Task: estimate the MACE-MPA-0 (machine-learned potential) result for Sc2GaN3 (P-3m1, no. 164) ((0001) plane strained biaxially by -1.5%).
Answer: E(ε) − E(0) 7.632 meV/atom and mean biaxial stress (tension positive) -7.717 GPa

Task: estimate the DFT (PBE) result for Ba2ScTaO6 (P4/mmm, no. 123).
Answer: lattice parameter a 4.131 Å, unit-cell parameter c 8.394 Å, density ρ 6.916 g/cm³, average nearest-neighbor distance 2.185 Å, smallest first-neighbour distance of scandium 2.065 Å and maximum first-shell bond length around scandium 2.234 Å